Computed values

| crystal | symmetry | case | theory | remark | result |
|---|---|---|---|---|---|
| tetragonal MoSi2 | - | after r2SCAN structural relaxation | HSE06 + Boltzmann transport with a constant relaxation time | the same calculation in r2SCAN missed its lab check on Hall coefficients for a constant mean free path | ordinary Hall effect (OHE) coefficient in a weak a-axis magnetic field at 295 K (negative for electrons) -10.7 ×10⁻¹⁰ m³/C; low-field ordinary Hall coefficient RH at 295 K for B ∥ c 74.2 ×10⁻¹⁰ m³/C; direction-averaged initial slope dρ_H/dB of the ordinary Hall resistivity at 295 K (negative if electron-like) 17.6 ×10⁻¹⁰ m³/C |
| RhLaGe3 | I4mm | after r2SCAN structural relaxation | r2SCAN + Boltzmann transport with a constant mean free path | this method missed its lab check; the bands' parts of the mean Hall coefficient nearly cancel, so unequal scattering could change even its sign | ordinary Hall effect (OHE) coefficient in a weak a-axis magnetic field at 295 K (negative for electrons) 0.817 ×10⁻¹⁰ m³/C; low-field ordinary Hall coefficient RH at 295 K for B ∥ c 4.02 ×10⁻¹⁰ m³/C; direction-averaged initial slope dρ_H/dB of the ordinary Hall resistivity at 295 K (negative if electron-like) 1.88 ×10⁻¹⁰ m³/C |
| CoWB | Pnma | r2SCAN cell and atomic positions, with c > a > b | HSE06 + Boltzmann transport with a constant relaxation time | the same calculation in r2SCAN missed its lab check on Hall coefficients for a constant mean free path | ordinary Hall effect (OHE) coefficient in a weak a-axis magnetic field at 295 K (negative for electrons) 4.78 ×10⁻¹⁰ m³/C; low-field Hall coefficient R0 for H ∥ b at T = 295 K 8.71 ×10⁻¹⁰ m³/C; low-field ordinary Hall coefficient RH at 295 K for B ∥ c -11.6 ×10⁻¹⁰ m³/C; direction-averaged initial slope dρ_H/dB of the ordinary Hall resistivity at 295 K (negative if electron-like) 0.625 ×10⁻¹⁰ m³/C |
| HgY | Pm-3m | after r2SCAN structural relaxation | r2SCAN+SOC + Boltzmann transport with a constant relaxation time | the same calculation in r2SCAN missed its lab check on Hall coefficients for a constant mean free path; the mean Hall coefficient's sign depends on the scattering that is assumed | low-field ordinary Hall constant at 295 K (positive if hole-like) -1.65 ×10⁻¹⁰ m³/C |
| WC-type NbN | - | after r2SCAN structural relaxation | LAK + Boltzmann transport with a constant relaxation time | the same calculation in r2SCAN missed its lab check on Hall coefficients for a constant mean free path | ordinary Hall effect (OHE) coefficient in a weak a-axis magnetic field at 295 K (negative for electrons) 228 ×10⁻¹⁰ m³/C; low-field ordinary Hall coefficient RH at 295 K for B ∥ c 171 ×10⁻¹⁰ m³/C; direction-averaged initial slope dρ_H/dB of the ordinary Hall resistivity at 295 K (negative if electron-like) 209 ×10⁻¹⁰ m³/C |
| CuBa | P63/mmc | after r2SCAN structural relaxation | HSE06 + Boltzmann transport with a constant relaxation time | the same calculation in r2SCAN missed its lab check on Hall coefficients for a constant mean free path; without dispersion, so weakly bound layers or chains may lie too far apart; a component's sign depends on the scattering that is assumed | ordinary Hall effect (OHE) coefficient in a weak a-axis magnetic field at 295 K (negative for electrons) -1.32 ×10⁻¹⁰ m³/C; low-field ordinary Hall coefficient RH at 295 K for B ∥ c -1.68 ×10⁻¹⁰ m³/C; direction-averaged initial slope dρ_H/dB of the ordinary Hall resistivity at 295 K (negative if electron-like) -1.44 ×10⁻¹⁰ m³/C |
| purple plague (Al2Au) | - | after r2SCAN structural relaxation | r2SCAN + Boltzmann transport with a constant relaxation time | this method missed its lab check on Hall coefficients for a constant mean free path | low-field ordinary Hall constant at 295 K (positive if hole-like) 1.60 ×10⁻¹⁰ m³/C |
| HfRuSb | F-43m | r2SCAN structure | LAK + Boltzmann transport with a constant mean free path | the same calculation in r2SCAN missed its lab check | low-field ordinary Hall constant at 295 K (positive if hole-like) 2.17 ×10⁻¹⁰ m³/C |
| Y5Ge4 | Cmce | r2SCAN-relaxed structure, b < c < a | HSE06 + Boltzmann transport with a constant mean free path | the same calculation in r2SCAN missed its lab check; so anisotropic that a polycrystal's value can lie far from the mean | ordinary Hall effect (OHE) coefficient in a weak a-axis magnetic field at 295 K (negative for electrons) 13.3 ×10⁻¹⁰ m³/C; low-field Hall coefficient R0 for H ∥ b at T = 295 K 5.95 ×10⁻¹⁰ m³/C; low-field ordinary Hall coefficient RH at 295 K for B ∥ c 0.588 ×10⁻¹⁰ m³/C; direction-averaged initial slope dρ_H/dB of the ordinary Hall resistivity at 295 K (negative if electron-like) 6.60 ×10⁻¹⁰ m³/C |
| PtLuAs | P63/mmc | after r2SCAN structural relaxation | r2SCAN+SOC + Boltzmann transport with a constant mean free path | the same calculation in r2SCAN missed its lab check; so anisotropic that a polycrystal's value can lie far from the mean | ordinary Hall effect (OHE) coefficient in a weak a-axis magnetic field at 295 K (negative for electrons) -5.55 ×10⁻¹⁰ m³/C; low-field ordinary Hall coefficient RH at 295 K for B ∥ c 25.2 ×10⁻¹⁰ m³/C; direction-averaged initial slope dρ_H/dB of the ordinary Hall resistivity at 295 K (negative if electron-like) 4.69 ×10⁻¹⁰ m³/C |
| Mg2Rh | I4/mmm | r2SCAN structure | r2SCAN + Boltzmann transport with a constant mean free path | this method missed its lab check | ordinary Hall effect (OHE) coefficient in a weak a-axis magnetic field at 295 K (negative for electrons) 0.650 ×10⁻¹⁰ m³/C; low-field ordinary Hall coefficient RH at 295 K for B ∥ c 3.55 ×10⁻¹⁰ m³/C; direction-averaged initial slope dρ_H/dB of the ordinary Hall resistivity at 295 K (negative if electron-like) 1.62 ×10⁻¹⁰ m³/C |
| PdLi | P-6m2 | - | r2SCAN + Boltzmann transport with electron-phonon scattering | this method missed its lab check on Hall coefficients for a constant mean free path; so anisotropic that a polycrystal's value can lie far from the mean | ordinary Hall effect (OHE) coefficient in a weak a-axis magnetic field at 295 K (negative for electrons) -1.69 ×10⁻¹⁰ m³/C; low-field ordinary Hall coefficient RH at 295 K for B ∥ c -1.18 ×10⁻¹⁰ m³/C; direction-averaged initial slope dρ_H/dB of the ordinary Hall resistivity at 295 K (negative if electron-like) -1.52 ×10⁻¹⁰ m³/C; phonon-limited μH at 295 K (from directional averages) 50 cm2/V·s |
| InPd5P | P4/mmm | after r2SCAN structural relaxation | r2SCAN+SOC + Boltzmann transport with a constant mean free path | the same calculation in r2SCAN missed its lab check; a component's sign depends on the scattering that is assumed | ordinary Hall effect (OHE) coefficient in a weak a-axis magnetic field at 295 K (negative for electrons) -2.56 ×10⁻¹⁰ m³/C; low-field ordinary Hall coefficient RH at 295 K for B ∥ c 4.51 ×10⁻¹⁰ m³/C; direction-averaged initial slope dρ_H/dB of the ordinary Hall resistivity at 295 K (negative if electron-like) -0.202 ×10⁻¹⁰ m³/C |
| Rh2KP2 | I4/mmm | after r2SCAN structural relaxation | PBEsol + Boltzmann transport with a constant mean free path | the same calculation in r2SCAN missed its lab check; a component's sign depends on the scattering that is assumed; so anisotropic that a polycrystal's value can lie far from the mean | ordinary Hall effect (OHE) coefficient in a weak a-axis magnetic field at 295 K (negative for electrons) -7.29 ×10⁻¹⁰ m³/C; low-field ordinary Hall coefficient RH at 295 K for B ∥ c -7.31 ×10⁻¹⁰ m³/C; direction-averaged initial slope dρ_H/dB of the ordinary Hall resistivity at 295 K (negative if electron-like) -7.30 ×10⁻¹⁰ m³/C |
| Ag2Ca | Imma | r2SCAN-relaxed structure, a < b < c | r2SCAN+SOC + Boltzmann transport with a constant mean free path | the same calculation in r2SCAN missed its lab check | ordinary Hall effect (OHE) coefficient in a weak a-axis magnetic field at 295 K (negative for electrons) -7.46 ×10⁻¹⁰ m³/C; low-field Hall coefficient R0 for H ∥ b at T = 295 K -2.12 ×10⁻¹⁰ m³/C; low-field ordinary Hall coefficient RH at 295 K for B ∥ c -2.88 ×10⁻¹⁰ m³/C; direction-averaged initial slope dρ_H/dB of the ordinary Hall resistivity at 295 K (negative if electron-like) -4.15 ×10⁻¹⁰ m³/C |
| Mg3La | Fm-3m | after r2SCAN structural relaxation | PBEsol + Boltzmann transport with a constant mean free path | the same calculation in r2SCAN missed its lab check | low-field ordinary Hall constant at 295 K (positive if hole-like) -1.95 ×10⁻¹⁰ m³/C |